According to DFT-PBE, the (1 0 0) surface of orthorhombic GeSc<sub>2</sub>Se<sub>2</sub>Te<sub>2</sub> in Imm2 (8.6 Å film) has an ionization potential of 4.6 eV.

At the DFT-PBEsol level, the (001) surface of LaTiGe2 in Cmcm (6.2 Å film) shows a vacuum work function of 3.5 eV.

At the DFT-PBEsol level, the (11-20) surface of rhombohedral K<sub>4</sub>ZnCSe in R3m (13.8 Å film) (remark: doubtful: it includes the strain energy of another functional's geometry) shows an E<sub>surf</sub> of 0.4 J m-2.

At the PBE+D3(BJ) level, monoclinic Bi<sub>5</sub>SbSeTe<sub>8</sub> in Cm shows a mean interlayer d-spacing of 10.04 Å.

According to DFT (r2SCAN), orthorhombic ordered Na<sub>0.5</sub>Li<sub>0.5</sub>CuO in Immm has a volume per atom of 13 A^3/atom.

According to DFT (LDA), monoclinic InAlO<sub>3</sub> in Cm has a volume per atom of 11 A^3/atom.

At the DFT-PBEsol level, the (1 1 0) surface of cubic ScN (9.5 Å film) shows an electron affinity (EA) of 3.0 eV.

According to RPBE, a neutral native Ta interstitial in rhombohedral Ba<sub>2</sub>LaTaO<sub>6</sub> in R-3 (30-atom cell, from the pure elements) (remark: doubtful: it includes the strain energy of another functional's geometry) has an E<sub>form</sub> of 6.7 eV.

At the HSE06@PBE level, a sheet of Hf2ZrSSe5 in Cm (2 layers) shows an ionization potential of 6.1 eV.

At the DFT (LDA) level, the (11-20) surface of CaHfO2F2 in R3m (3.7 Å film) shows an electron affinity (EA) of 1.9 eV.

According to DFT-PBE, orthorhombic WMoC in P2<sub>1</sub>2<sub>1</sub>2 (remark: doubtful: it includes the strain energy of another functional's geometry) has an E<sub>form</sub> of -0.1 eV per atom.

According to DFT-PBEsol, beta-Y<sub>2</sub>Si<sub>2</sub>O<sub>7</sub> has an average distance from Si to its 4 nearest neighbors of 1.640 Å.

According to DFT-PBEsol, a C-for-N substitution (site 3 of 8) in monoclinic Ga<sub>3</sub>V<sub>3</sub>N<sub>8</sub> in Pm (1 in 16) has an a of 7.690 Å, a lattice parameter b of 3.210 Å, a c of 7.960 Å, an average distance from the impurity site to the 3 nearest atoms of 1.926 Å and a per-atom volume change ΔV/V<sub>0</sub> of 0.468 %.

According to SevenNet-l3i5 (machine-learned potential), the (1 0 0) surface of orthorhombic ordered Ga<sub>0.6</sub>Al<sub>0.4</sub>P<sub>0.2</sub>Sb<sub>0.8</sub> in Imm2 (4.2 Å film) has an E<sub>surf</sub> of 0.4 J m-2.

According to rVV10, a Fe-for-W substitution in tungstenite (WS<sub>2</sub>) in P6<sub>3</sub>/mmc (1 in 8) has a substitution energy of 2.6 eV.

According to DFT-PBEsol, a Ti-for-Nb substitution (next to 3 C and 3 N) in hexagonal Nb<sub>5</sub>C<sub>2</sub>N<sub>3</sub> in P-6m2 (5% Ti) has a N(E) within ~0.4 eV of E<sub>F</sub> of 0.451 states/eV per atom.